Computed values

compound & space group & system & theory & remark & result \\
\hline
fragmentation of surface-bound CoH(PF$_{3}$)$_{4}$ into surface-bound CoH(PF$_{3}$)$_{3}$ and PF$_{3}$ on silicon-terminated CoSi$_{2}$(111) with 16.1 predeposited silicon atoms per square nanometer & - & 1.49 nm² cell & harmonic transition-state theory on optB88-vdW//rev-vdW-DF2 & the same calculation in rev-vdW-DF2 missed its lab check on clean surfaces' barriers; the barrier may be too high, as the path starts above the reactants' lowest state; the saddle is mainly another motion than the bond's breaking; may be too fast, as any rise to the separated fragments isn't counted & log₁₀ of the forward rate constant k$_{f}$ (s⁻¹) at 200 °C 2.3; log₁₀ of the forward rate constant k$_{f}$ (s⁻¹) at 300 °C 3.9; log₁₀ of the forward rate constant k$_{f}$ (s⁻¹) at 400 °C 5.0; log10 of the reactive sticking probability at 300 °C -7.9 \\
the gas-phase ligand exchange ScBr3 + BCl3 → ScBr2Cl + BBrCl2 & - & - & collision-limit rate theory on ωB97M-V//ωB97X-D3(BJ) & not checked against measurements; no saddle was found, and the real rate may be far lower & log₁₀ of an upper limit to the reaction efficiency per collision at 100 °C in the high-pressure limit -0.7; log₁₀ of an upper limit to the reaction efficiency per collision at 200 °C in the high-pressure limit -0.5; log₁₀ of an upper limit to the reaction efficiency per collision at 300 °C in the high-pressure limit -0.3; log₁₀ of an upper limit to the reaction efficiency per collision at 400 °C in the high-pressure limit -0.2 \\
monoclinic hafnium(IV) oxide & - & complex of the hafnium vacancy and tungsten substituting for hafnium, net spin 0 μB at charge -2 and 1 μB at charge -3 & r2SCAN + one-dimensional multiphonon theory with HSE06 coupling & such values missed their lab check badly, and real capture can be far faster & σ$_{n}$ (direct multiphonon, 300 K, q = -2) 1.1e-19 cm² \\
Ta (elemental tantalum) & Im-3m, #229 & random substitution of tantalum by titanium, 12.0 per 100 lattice sites & r2SCAN on PBEsol geometries & - & N(E$_{F}$) 1.3 states/(eV atom) \\